We ran PBEsol on a neutral oxygen-site vacancy (site 2 of 4) in Ti3GeO8 in P-4m2 (48 atoms/cell) and found that its computed largest gap near EF is 1.999 eV and its computed gap between the highest occupied and lowest unoccupied levels is 0.000 eV.
We ran vdW-DF-cx on W2Nb2TaSi10 in Fmmm and found that its DOS near EF (about ±0.4 eV) is 0.242 states/eV per atom.
We ran HSE06 on an Al5P2As2Sb(010) slab in Cm (8.0 Å thin film) and found that its mean nearest-neighbor separation is 2.398 Å, its slab thickness between the outermost nuclei is 7.019 Å and its shortest interatomic contact is 2.321 Å.
We ran rev-vdW-DF2 on the (110) surface of W8Mo in I4/mmm (20.0 Å film) (remark: doubtful: it includes the strain energy of another functional's geometry) and found that its surface energy per unit area is 3.65 J/m^2.